Calculated properties

Calculations on a Ga atom (bonded to 5 O; 2.92 Å from the defect) at interstitial H (charge +1; as a hydroxyl; nearest metals Ga at 2.3 Å, Ga at 2.6 Å, Ga at 2.7 Å, Ga at 2.7 Å and Ga at 2.9 Å) in am-Ga2O3 with LAK on r2SCAN geometries (remark: such values missed their lab check; a learned potential made the glass) yield a quadrupole interaction constant C_Q of the ⁷¹Ga nucleus of 11.4 MHz.

Calculations on a Ga atom (bonded to 5 O at 1.85 to 2.10 Å) in a-InGaZnO (In:Ga:Zn = 1:4:1) (quenched sample no. 4, free of defects) with LAK on r2SCAN geometries (remark: such values missed their lab check; a learned potential made the glass) yield a quadrupole interaction constant C_Q of the ⁷¹Ga nucleus of -18.5 MHz.

With LAK on r2SCAN geometries, we obtain for a Ga atom (bonded to 4 O; 3.52 Å from the defect) at an O vacancy holding one H (charge -1; as H on metal; the missing O was bonded to 3 Ga; nearest metals Ga at 1.8 Å, Ga at 1.8 Å, Ga at 2.0 Å, Ga at 3.3 Å and Ga at 3.6 Å) in indium gallium oxide (amorphous, 1 In per 5 Ga) (remark: such values missed their lab check; a learned potential made the glass; metals trap two of the electrons, and in HSE06 such forms are almost never as stable as charge +1) a quadrupole interaction constant C_Q of the ⁷¹Ga nucleus of -14.6 MHz.

With HSE06 on r2SCAN geometries, we obtain for a Ga atom (bonded to 5 O; to 4 O without the defect; 3.34 Å from the defect) at an O vacancy (charge 0; the missing O was bonded to 2 Ga and 1 Zn; nearest metals Zn at 1.5 Å, Ga at 1.6 Å, Ga at 1.8 Å, Ga at 3.1 Å and Ga at 3.3 Å) in amorphous Ga-Zn oxide (Ga:Zn = 2:1) (remark: such values missed their lab check; a learned potential made the glass) a quadrupole interaction constant C_Q of the ⁷¹Ga nucleus of -14.5 MHz.

With LAK on r2SCAN geometries, we obtain for a Ga atom (bonded to 5 O; 2.70 Å from the defect) at an O vacancy holding two H (charge 0; as two H on metals; the missing O was bonded to 3 Ga; nearest metals Ga at 1.9 Å, Ga at 2.3 Å, Ga at 2.4 Å, Ga at 2.9 Å and Ga at 3.0 Å) in indium gallium oxide (amorphous, 1 In per 2 Ga) (remark: such values missed their lab check; a learned potential made the glass; the sign means little, as η is near 1) a quadrupole interaction constant C_Q of the ⁷¹Ga nucleus of -12.3 MHz.

Calculations on a Ga atom (with a share of the trapped electrons; neighbours O at 1.91, 2.09, 2.18 and 2.27 Å; nearest metal Zn at 2.58 Å; 1.52 Å from the defect) at an O vacancy with one H 2.4 Å away (charge -1; as H on metal; the missing O was bonded to 2 Ga and 1 Zn; the metals nearest to the vacant site are Ga at 1.5 Å, Zn at 1.7 Å, Ga at 2.1 Å, Ga at 2.6 Å and Ga at 2.9 Å) in gallium zinc oxide (amorphous, 5 Ga per 1 Zn) with LAK on r2SCAN geometries (remark: such values missed their lab check; a learned potential made the glass; metals trap two of the electrons) yield a quadrupole interaction constant C_Q of the ⁷¹Ga nucleus of -24.7 MHz and a η (EFG) of 0.66.

With r2SCAN with semicore states, we obtain for a Ga atom (bonded to 4 O at 1.80 to 1.89 Å) in amorphous Ga-Zn oxide (Ga:Zn = 1:1) (defect-free, quenched sample 4) (remark: such values missed their lab check; a learned potential made the glass) a quadrupole interaction constant C_Q of the ⁷¹Ga nucleus of 20.4 MHz.